Formula  Space group  Case  Method  Remark  Result
InGaZnO4  P2/m  Co on Ga's site, Ga and Zn ordered in rows, charge +1, spin 3/2, about Cs symmetry, nucleus: O with 1 Co at 1.86 Å, 2 Zn at 2.01 Å and 1 Ga at 2.16 Å, 1.86 Å from the atom with the most spin  hybrid DFT (HSE06)  the ground state is unsure  principal component of A(¹⁷O) with the smallest absolute value -7.53 MHz; ¹⁷O A-tensor eigenvalue of intermediate magnitude -19.9 MHz; ¹⁷O principal hyperfine coupling constant (largest in magnitude) -21.1 MHz; core contribution to the ¹⁷O Fermi contact term 6.18 MHz
HI adsorbed on Sc/Si-terminated ScSi(010) (axes c < a < b)  -  -  rev-vdW-DF2  -  change in zero-point vibrational energy (ZPVE) upon adsorption 0.01 eV; q_Bader(ads) -0.26 e; ΔΦ (after minus before adsorption) at one adsorbate per 1.16 nm² 0.02 eV; highest unscaled harmonic adsorbate frequency ω_max 1553 cm^-1
amorphous SiO2 with 4.1 OH per nm²  -  reaction O-H* + MoO2Cl2 → O-MoO2Cl* + HCl at a full inhibitor layer of (3-aminopropyl)triethoxysilane (bound by APTES + H* → SiC7H18NO2* + C2H6O; 1.4 per nm²), 1.45 nm² cell  ωB97M-V//r2SCAN+rVV10  not checked against measurements; one patch of a glass that a learned potential made; the separated products may be too high; the slab has a lower form  reaction energy from the separated reactants to the separated products -0.20 eV
ordered Hf0.5Zr0.5O2  Pc  C_O-H_i pair, polar orthorhombic phase, Hf and Zr in alternate (001) planes, charge 0, spin 1/2, on the O site with 2 Hf and 1 Zr at a mean 2.11 Å, about C1 symmetry, nucleus: O with 2 Hf at 2.04 to 2.19 Å and 1 Zr at 2.14 Å, 2.63 Å from the atom with the most spin  DD-PBE0 on HSE06 geometries  this charge is never the stable one  ¹⁷O A_iso -20.3 MHz; anisotropic part b of the ¹⁷O hyperfine interaction (A∥ = a_iso + 2b) -8.81 MHz; nuclear quadrupole coupling constant of ¹⁷O 1.38 MHz; Voronoi spin population of the atom 0.053 electrons
fluorine-terminated 4H-SiC(0001) with one Si-F bond per top-layer Si atom  -  etch step (*C)3SiF + H(g) → (*C)2SiHF + *C• (H• breaking the Si-C back bond, from the Si side), simulation box with 0.98 nm² in-plane area  HSE06-D3(BJ)//r2SCAN+rVV10  this method missed its lab check on barriers; a higher saddle may lie on the way; a lower path may exist; on the hexagonally stacked one of this polytype's two terraces; semilocal DFT tends to lower or remove radicals' barriers  Ea (from the adsorbed state) 1.14 eV; transition-state energy relative to the separated reactants 1.11 eV; Ea,rev 0.13 eV; overall barrier height (largest energy of any state relative to any preceding state) 1.14 eV
the aqueous cleavage of the Si-Ge bond of SiH3-GeH3 (a cluster model of SiGe) by water  -  3 further explicit waters, in pure water, direct path with no adduct  r2SCAN-D4/SMD//B3LYP-D4  this method missed its lab check  reactant-complex free energy at 25 °C, referenced to the free reactants 21.0 kJ mol⁻¹; Gibbs energy of the first transition state relative to the separated reactants (Si-O forms, Si-Ge breaks and 2 H transfers, 25 °C) 96.5 kJ/mol; G_rel of the intermediate after bond scission and attachment of a new group to the center (25 °C, reference: separated reactants) 84.9 kJ mol⁻¹; relative Gibbs energy of the post-reaction complex (25 °C, separated reactants as zero) -38.1 kJ mol⁻¹
gas-phase reaction TiCl4 + C6H5OH → Ti(OC6H5)Cl3 + HCl  -  second reactant: a molecular model of a phenolic hydroxyl; surface modeled: an oxidised carbon mask, or a resist  PBE0-D3(BJ)//ωB97X-D3(BJ)  not checked against measurements  activation enthalpy ΔH‡ at 298 K for the singlet pathway from isolated reactants 26.2 kJ mol⁻¹
interstitial H near the interface of HfO2 on Si(001)  -  0.6 Å into the Si from interface 1, the upper (001) face of Si against HfO2, bonded to 1 O at charge +1, bonded to 1 Hf + 1 Si at charge -1  hybrid DFT (HSE06)  one site in one model; a metastable level; this method missed its lab check  0/-1 CTL with respect to the VBM of Si 0.50 eV; E_CBM(Si) − ε(0/-1) 0.63 eV; Et − Ev (0/-1), a-HfO2 2.67 eV; EC − Et (0/-1, a-HfO2) 2.88 eV
Al2Cu  I4/mcm  vacancy-assisted Mn migration, substitutional on the Al site, paired with an Al vacancy, chemical potentials limited by the elemental phases or spontaneous vacancy formation, competing compounds neglected  optB86b-vdW on r2SCAN geometries  the same calculation in r2SCAN missed its lab check; an upper bound; diffusion in real samples may be far faster  Ea for diffusion, equilibrium cv, Cu-rich 1.72 eV; Ea for diffusion, equilibrium cv, Al-rich 1.96 eV
pair of neutral C and Ti atoms in vacuum  -  spin treatment: unrestricted, state: lowest found  scalar-relativistic r2SCAN  spin-contaminated, so the true ground state's may differ  number of excess majority-spin electrons at a distance of 0.4 Å 0.00; number of excess majority-spin electrons at a distance of 0.45 Å 0.00; number of excess majority-spin electrons at a distance of 0.5 Å 0.00; number of excess majority-spin electrons at a distance of 1 Å 0.00
amorphous In-Ga oxide (In:Ga = 1:5)  -  In atom (bonded to 5 O; 3.51 Å from the defect) at an O vacancy holding one H (charge -1; as H on metal; the missing O was bonded to 1 In and 3 Ga; nearest metals Ga at 1.5 Å, Ga at 2.1 Å, Ga at 2.1 Å, In at 2.3 Å and In at 3.5 Å)  HSE06 on r2SCAN geometries  such values missed their lab check, which had only other elements; a learned potential made the glass; metals trap two of the electrons, and in HSE06 such forms are almost never as stable as charge +1  quadrupole coupling constant C_Q of ¹¹⁵In -159 MHz
reaction Ta((CH3)3CN)(N(CH3)2)* → Ta(N(CH3)2)* + (CH3)3CN* on N-terminated ε-TaN(10-11)  -  -  rev-vdW-DF2  this method puts whole depositions too far uphill  surface reaction energy ΔE, each adsorbate in its own cell 0.23 eV
pair of neutral Tc and La atoms in vacuum  -  vs. Ecm, classical scattering on the repulsive part of V(r), lowest state found  scalar-relativistic r2SCAN  not checked against measurements  MTCS at 100 eV 5.00 Å²; MTCS at 300 eV 3.41 Å²; MTCS at 1000 eV 1.96 Å²; MTCS at 3000 eV 1.07 Å²
C replacing N at the 180° (10-10) DW in wurtzite-phase AlN  -  zigzag inversion domain wall IDB*, defect charge -1, one defect in every 185 Å² of wall plane, wall held planar throughout its motion  HSE06 on r2SCAN+rVV10 geometries  not checked against measurements  domain-wall motion barrier without the defect, for the same wall area 5.947 eV
bare C54-TiSi2(001)  -  reaction [C4H9S]* + Hf(NMe2)4 → NMe2* + [C4H9S]Hf(NMe2)3 (Hf(NMe2)4 = tetrakis(dimethylamido)hafnium) at a full inhibitor layer of butanethiol (bound by BuSH → C4H9S* + H*; 5.1 per nm²), 1.57 nm² cell, gas at 10 Pa  transition-state theory on r2SCAN+rVV10  not checked against measurements; from a constrained structure, not a true saddle; the final products' energy is unknown; the slab has a lower form; with estimated vibrations  log10 of the net turnover frequency in s⁻¹ at 150 °C, neglecting competing reactions -53.4; log10 of the net turnover frequency in s⁻¹ at 250 °C, neglecting competing reactions -44.6; log10 of the net turnover frequency in s⁻¹ at 350 °C, neglecting competing reactions -38.6
hydroxylated (0001) surface of α-Al2O3 at a bridging OH coverage of 15.3 nm⁻²  -  band of the bend of OH bonded to two Al (the 3rd highest in wavenumber of 4 such; 2 modes per cell) at the reacting site before the step O-H* + SiMe3Cl → O-SiMe3* + HCl, computational cell 1.4 nm² in area  r2SCAN+rVV10  not checked against measurements; less sure, as it couples to atoms that were held  integrated IR absorption intensity per cell, polarised along the surface normal 4.2 km/mol